DFT results

According to r2SCAN on PBEsol geometries, palladium replacing iridium at the pure edge (1/2)⟨110⟩ dislocation in iridium (Ir) (#225) (b = 1/2⟨110⟩, ξ ∥ ⟨112⟩, (111) glide plane, defect repeated periodically every 9.4 Å along the line) (remark: this method missed its lab check in other metals) has a binding energy to the dislocation (positive = attractive) of 0.52 eV.
At the ωB97M-V//r2SCAN+rVV10 level, ZrCl4 on clean Si(111)-(2×2) with adatoms and rest atoms (adsorbed without dissociation, 0.65/nm²) (remark: the same calculation in r2SCAN+rVV10 missed its lab check; partly dissociated, with a bond stretched by over 18%; at best metastable, as a reacted form is lower in r2SCAN+rVV10) shows an adsorption energy, defined as E(adsorbate/surface) − E(surface) − E(free adsorbate) of -1.63 eV.
According to ωB97X-D3(BJ), the formation of Ta(CH3O)4(HCHO) and HCl from Ta(CH3O)5 and a free Cl atom via gas-phase abstraction has a q_Ta (Hirshfeld, product 1) of 0.88 e, a newly formed Cl–H bond distance in product 2 of 1.28 Å, a Mayer's bond order for the new chlorine-hydrogen bond in the second-listed product of 0.99 and a Hirshfeld charge of the chlorine atom in the second product of -0.13 e.
At the RPBE level, Se segregated to the coincidence interface between Cu(111) and Ru(0001) (0.72 nm² of interface per solute atom, supercell with 13:12 surface cells, rotation angle 16.1°, in-plane strains in Ru of -2.7% and -2.7%) (remark: the same calculation in r2SCAN missed its lab check; an idealized interface, with no sites tried inside the Ru; the conductor would break within itself first) shows a Rice-Wang change in work of separation per solute atom, solute on the Cu fracture surface (negative if embrittling) of -1.57 eV.
At the RPBE-D3(0) on r2SCAN+rVV10 geometries level, one C atom on isolated graphene with one C6 ring removed and the dangling bonds of its 6 rim carbons each saturated by one H (remark: r2SCAN+rVV10 missed the one such barrier measured; changing places with one of the sheet's atoms may be far easier; partly strain, at r2SCAN+rVV10's lattice constant) shows an energy of the penetration transition state with respect to the isolated atom of -2.07 eV and a relative energy of the penetration transition state, pristine-sheet adatom reference of -0.94 eV.
According to optB88-vdW//rev-vdW-DF2, the reaction SiH4* + F* → SiH3* + HF* on the Si/Ti-terminated Ti5Si3(0001) surface (remark: the same calculation in rev-vdW-DF2 missed its lab check; the program warned about an electronic state; a lower path, on which other bonds change too, may exist; a much lower path may exist) has an energy barrier measured from the isolated adsorbed reactants of 3.09 eV.
At the LAK on r2SCAN geometries level, MgZnO2 (Pmc2₁) with Sn replacing 3.12% of the Mg atoms, a dopant density of 6.6×10²⁰ cm⁻³ (non-SOC calculation, ordered alloy host at its undoped r2SCAN lattice constants, periodic neutral impurity array) (remark: not checked against measurements) shows a computed band center of the lowest impurity band in the band gap, measured from the valence band maximum of 0.11 eV, a computed lower edge of the lowest in-gap impurity band relative to the VBM of 0.08 eV, a computed top of the lowest impurity band in the band gap, measured from the valence band maximum of 0.15 eV, a lowest gap impurity band occupation of 100 %, a percentage of the lowest impurity band in the gap residing on Sn of 0.0 % and a Sn-neighbor share of the lowest in-gap impurity band of 19 %.
According to HSE06-D3(BJ)//r2SCAN+rVV10, the reaction Y-O-H* + SiH(NMe2)3 → Y-O-SiH(NMe2)2* + HNMe2 (next cycle's ligand exchange; following O-H* + YCp3 → O-Y(C5H5)2* + CpH and then O-Y(C5H5)2* + H2O → O-Y(C5H5)(OH)* + CpH and then O-Y(C5H5)(OH)* + H2O → O-Y(OH)2* + CpH; the grafted Y is bonded to three O and one OH of the surface) on α-cristobalite SiO2(101) with 4.9 single silanols per nm² (1.63 nm² cell) (remark: r2SCAN+rVV10 missed its lab check on barriers; a barrierless path may exist; a higher saddle may lie on the way; a surface group had already gained or lost an atom, unlike in the equation; the reference surface relaxed to a lower form; the starting fragment isn't quite the equation's) has an E_act (adsorbed reactants → TS) of 1.19 eV, a relative energy of the TS (separated reactants = 0) of -0.02 eV, a reverse barrier from the adsorbed products of 1.18 eV and an overall ΔE‡ including the desorption step (greatest rise from any state to any that follows it) of 1.19 eV.
According to r2SCAN+rVV10, a short-circuited V(111)/Hf0.5Zr0.5O2(001)/V(111) capacitor with a polar Pca2_1 film (8 cation monolayers, no alloy disorder, single-domain state, abrupt contacts to bcc V strained onto the film, P defined relative to centrosymmetric cubic fluorite) (remark: not checked against measurements; an electrode reconstructed) has an electric field in the film perpendicular to the interfaces (positive in the polarisation direction) of 1.2 MV/cm.
According to PBEsol + Landauer transport, Ni at the Σ17 (410)[001] symmetric tilt grain boundary in fcc Cu (substituting for Cu, 3.79 solute atoms per nm²) (remark: the same calculation in r2SCAN missed its lab check on pure metals' clean boundaries; the solute hardly binds there; the solute's site lies off the boundary plane; may not be converged) has an additional specific resistance due to the solute of 0.071 fΩ m², a RA of 0.199 fΩ m², a mean probability of electron backscattering at the interface of 18.5 % and a Landauer conductance per unit area of 0.9283 ×10¹⁵ S/m².
According to RPBE//r2SCAN+rVV10, the removal of one surface atom as AgBr(g) on Ag(111) slab, initially bare, with Br surface coverage of 1.2 atoms per square nanometre (simulation cell with a 0.86 nm² cross-section parallel to the surface) (remark: not checked against measurements; an upper bound) has a minimum removal energy over the sites sampled, any ligands coming from the surface of 2.05 eV.
At the HSE06 hybrid DFT level, interstitial Ag in PZT 50/50 (Pb2ZrTiO6) (#160) (remark: a lower state may be missing; less sure for a partly filled d or f shell; the host's gap is unsure; this method missed its lab check) shows a charge-state transition level (3+/2+) referenced to the VBM of 0.78 eV, a charge-state transition level (3+/2+) under the CBM of 3.14 eV, a charge-state transition level (2+/1+) referenced to the VBM of 1.03 eV, a charge-state transition level (2+/1+) under the CBM of 2.88 eV, a charge-state transition level (1+/1−) referenced to the VBM of 3.23 eV and a charge-state transition level (1+/1−) under the CBM of 0.69 eV.
At the r2SCAN meta-GGA level, an extra Ru atom in amorphous Ta4N5 (relaxed from the largest voids, mean over sites) (remark: this method missed its lab check; a learned potential made the glass; an estimate, as the glass settled further at some sites; the glass settled further at some sites; single hops understate the barrier to diffusion) shows a solution energy at the transition state of the lowest-barrier hop (bulk Ru reference) of 2.09 eV.
According to DFT-LDA, tetragonal (P42/nmc) ZrO2 with Y on 6.25% of the cation sites and W on 3.12% of the cation sites (stress-free, one quasi-random Zr29Y2WO64 cell) (remark: the same calculation in r2SCAN+rVV10 missed its lab check) has a mean static dielectric constant at fixed strain of 37.8, a smallest principal component of the clamped static dielectric tensor of 24.2, a middle principal static relative permittivity at fixed strain of 41.8 and a largest principal static dielectric constant at fixed strain of 47.5.
At the r2SCAN+rVV10//rev-vdW-DF2 level, ZrCp2Cl adsorbed on Si-terminated ZrSi2(021) (axes c < a < b) (remark: the same calculation in rev-vdW-DF2 missed its lab check) shows a formation energy referenced to solid Zr and gas-phase CH4, HCl and H2 of 7.86 eV.
At the r2SCAN+rVV10 level, a parallel-plate capacitor of wurtzite-type Al0.67Sc0.33N(0001) with both Mo(110) plates grounded (8 cation planes thick, ordered alloy with zigzag chains of the rarer cation, at -2% biaxial strain, bcc Mo strained to fit the film, abrupt single-domain model, at the interface that the polarization points away from) (remark: not checked against measurements; the electrode is strained by up to 6.3%) shows a vertical distance between the outermost film cations and the electrode's surface plane of 2.59 Å, an interface-plane rumpling on the electrode side of 0.52 Å, an area-normalized Bader charge of the adjacent half-electrode of 3.88 e/nm², an average Bader charge of the film's outermost N atoms of -2.01 e and a largest outward offset of the film's N from its terminal cation layer of 0.90 Å.
According to HSE06 ΔSCF on r2SCAN geometries, an O atom (of a hydroxyl; neighbours Zn at 2.00 Å (which has 4 O), Zn at 2.03 Å (4 O), Zn at 2.13 Å (4 O); H at 0.970 Å; 0.97 Å from the defect) at interstitial H (charge -1; as a hydroxyl; nearest metals Zn at 2.3 Å, In at 2.4 Å, Zn at 2.5 Å, Zn at 2.6 Å and In at 3.1 Å) in a-In-Zn-O (cation ratio In:Zn = 1:2) (remark: a learned potential made the glass; it may ionize in a larger cell; metals trap two of the electrons, and in HSE06 such forms are almost never as stable as charge +1; includes a lasting rearrangement of the glass; without the cell's charged background, about 0.2 eV higher per unit of positive charge) has an O 1s XPS binding energy shift vs. the mean over O atoms in the defect-free film of 2.03 eV.
According to ωB97M-V/SMD//B3LYP-D4, the reaction of water with Si(SiH3)3-F (a cluster model for silicon previously etched with a halogen) that breaks the Si-F bond in aqueous solution (microsolvated by 4 additional waters, in pure water, associative channel) (remark: this method missed its lab check; in ωB97M-V/SMD it lies below a neighboring minimum, so is no barrier from that side) has a G_rel of the 2nd TS (H transfer, 25 °C, reference: reactants at infinite separation) of 70.0 kJ mol⁻¹ and a free-energy change from the separated reactants to the third transition state at 25 °C (breaking of the Si-F bond and transfer of 3 H) of 72.3 kJ mol⁻¹.
According to DD-PBE0 on HSE06 geometries, Si on Al's site next to Ti on Al's site in wurtzite AlN (P63mc) (charge +1, spin 1/2, about C1 symmetry, nucleus: Al with 4 N at 1.88 to 1.90 Å, 3.02 Å from the atom with the most spin) (remark: the isotropic part lacks core polarization) has an isotropic ²⁷Al HFCC of 15.0 MHz and a ²⁷Al dipolar hyperfine coupling b (A∥ = a_iso + 2b) of 0.74 MHz.
According to r2SCAN+rVV10, an uncharged 180° domain wall in an NbOI2-type monolayer of NbOClBr (Cl above, Br below) (started within a pair of chains, two walls per 4 cells) (remark: not checked against measurements; the wall may be at a saddle, and functionals differ widely) has a domain wall energy (negative if stripe domains are favored) of 0.93 meV/Å, a domain-wall width from the steepest row-to-row gradient of 3.1 Å and a maximum polar displacement between domain walls normalized to the single-domain value of 1.
According to rev-vdW-DF2, Rh(cyclohexa-1,3-diene)_ads + O_ads → Rh(cyclo[CH2CHCHCHCHCH])_ads + OH_ads on the (100) facet of rhodium (chd: 1,3-cyclohexadiene) (remark: a lower path, on which other bonds change too, may exist) has a r(C···H) of the scissile bond in the transition structure of 1.32 Å, a d(H–O) at the transition state for the incipient bond of 1.26 Å, a modulus of the imaginary harmonic frequency of the transition structure on a rigid slab of 1255 cm^-1, a net Bader charge of the adsorbate at the transition state of -0.54 e and a ZPVE correction to the forward barrier height of -0.12 eV.
According to HSE06 ΔSCF, an O atom (bonded to 2 Si at 1.69 to 1.71 Å and 1 Hf at 2.40 Å; 3.3 Å from the defect's centre; 1.5 Å into the amorphous SiO2 from the interface) at interstitial O (charge -2; 1.4 Å into the amorphous SiO2 from the interface) in a stack of bilayer of a-HfO2 on top of a-SiO2 (remark: atoms' shifts narrowly missed their lab check; one small model of the interface; includes a wider rearrangement of the stack; includes this model's interface dipole) has a ΔBE(O 1s) vs. the interior mean of defect-free amorphous HfO2 of 1.78 eV.
At the r2SCAN meta-GGA level, B on Ga's site next to O on N's site in wurtzite GaN (P63mc) (charge +1, Cs symmetry, local vibrational mode: the 9th highest of 10, in a phonon gap) (remark: its lab check passed, but had no case like this) shows a harmonic vibrational frequency shift on substituting ¹⁰B for the defect's ¹¹B of 3.9 cm^-1.
At the HSE06 hybrid DFT level, a Ti substitutional on Si neighboring interstitial O in 4H-silicon carbide (minimum-energy configuration at every charge state) (remark: not checked against measurements) shows a thermodynamic transition level ε(0/-2) relative to the valence band maximum at a hydrostatic volumetric strain of -1.5% of 2.580 eV, a thermodynamic transition level ε(0/-2) relative to the valence band maximum at a hydrostatic volumetric strain of +1.5% of 2.580 eV, a (0/-2) charge transition level above the VBM at -2% biaxial strain in the (001) plane of 2.649 eV, a (0/-2) charge transition level above the VBM at +2% biaxial strain in the (001) plane of 2.333 eV, a (0/-2) charge transition level above the VBM at -1% strain under uniaxial stress along [100], most favorable defect orientation of 2.557 eV and a (0/-2) charge transition level above the VBM at +1% strain under uniaxial stress along [100], most favorable defect orientation of 2.521 eV.
According to LAK on r2SCAN geometries, an O atom (neighbours Ga at 1.84 Å (which has 3 O), Ga at 1.88 Å (4 O), Zn at 2.01 Å (3 O); 2.56 Å from the defect) at an O vacancy holding one H (charge 0; as H on metal; the missing O was bonded to 2 Ga and 2 Zn; nearest metals Zn at 1.8 Å, Ga at 2.1 Å, Zn at 2.6 Å, Ga at 2.8 Å and Zn at 3.1 Å) in a-Ga-Zn-O (cation ratio Ga:Zn = 1:1) (remark: not checked against measurements; a learned potential made the glass; it may ionize in a larger cell; this form is never the stable one in HSE06) has a Fermi contact coupling A_iso of ¹⁷O of -75.7 MHz, a principal ¹⁷O HFCC (smallest in magnitude) of -66.7 MHz, an oxygen-17 principal hyperfine parameter A of intermediate magnitude of -66.8 MHz and a ¹⁷O HFC tensor principal value of greatest magnitude of -93.6 MHz.
According to r2SCAN+rVV10//rev-vdW-DF2, the reaction Hf(N(CH3)2)3Cp(NH)* + H* → Hf(N(CH3)2)2Cp(NH)* + HN(CH3)2* on Hf/N-terminated HfN(100) (remark: this method puts whole depositions too far uphill) has a reaction energy E_rxn, non-interacting separate adsorbates of 0.35 eV.
At the r2SCAN+rVV10 level, the (11-20) surface of hexagonal (P-3m1) La2O3 (bare, termination with the lowest surface energy found) (remark: not checked against measurements) shows an excess surface energy of 1.31 J m-2.
According to LC-ωPBE-D3(BJ)/SMD//B3LYP-D4, aqueous-phase scission of the aluminum–arsenic bond in AlCl2(H2O)-AsH2 (a molecular model for AlAs) by H3PO4 (3 further explicit waters, etchant at 1 mol/L, a second alternative to the lowest path found, a path on which the metal first binds the new group) (remark: this method missed its lab check; the metal has fewer neighbors than in many solids, so may react far more easily than its film; the metal may hold too few waters; ωB97M-V's barriers on metals are below measured ones) has a ΔG‡(25 °C, largest rise from reactants or any earlier minimum) of 21.4 kJ mol⁻¹.
At the r2SCAN+rVV10 on rev-vdW-DF2 geometries level, an ordered monolayer of the sulfonic acid C4H10O3S (R-SO3H → RSO3* + H*, R = butyl, H* on a surface anion) on bare tetragonal SrTiO3(001), TiO2-ended (molecular coverage 4.95 nm⁻², 3 per periodic cell) (remark: not checked against measurements) shows a reaction energy per molecule relative to the uncoated surface and gas-phase molecules (negative = favorable) of -2.56 eV.
According to RPBE//r2SCAN+rVV10, the reaction O(surface) + Cl2(g) → 2 Cl(surface) + 1/2 O2(g) on Cu2O(111), bare before modification, with each of 2.4 O per nm² replaced by 2 Cl (simulation cell with a 1.24 nm² cross-section parallel to the surface) (remark: not checked against measurements; a rebuilt layer, which a real surface needn't reach) has a mean energy change of the reaction on going from zero to this coverage of -1.56 eV.
At the optB88-vdW//rev-vdW-DF2 level, the decomposition of surface-bound RuOF4 to surface-bound RuF4 and O on Ru(0001) with 7.9 coadsorbed CO per nm² (supercell area of 1.02 nm²) (remark: the same calculation in rev-vdW-DF2 missed its lab check on clean surfaces' barriers) shows an activation energy from the adsorbed reactant of 0.15 eV, an ETS relative to the gas-phase reactant of -3.73 eV and a coverage-induced shift of the transition-state energy from its clean-surface value, both relative to the gas phase of 0.91 eV.
At the HSE06-D3(BJ)//r2SCAN+rVV10 level, the reaction Si2Cl6 → SiCl3* + SiCl3* (dissociative adsorption; SiCl3 = trichlorosilyl) on bare a-InGaZnO4 (calculated in a cell of 1.16 square nanometers) (remark: one patch of a glass that a learned potential made) shows a computed gap between the highest occupied and lowest unoccupied levels of the unreacted thin slab (surface states included) of 2.99 eV, a top of the slab's occupied states referenced to vacuum before the step of -8.03 eV, an energy of the slab's lowest unoccupied state relative to the vacuum level before reaction of -5.04 eV and a computed HOMO–LUMO gap of the thin slab with adsorbed reaction products (including surface states) of 3.01 eV.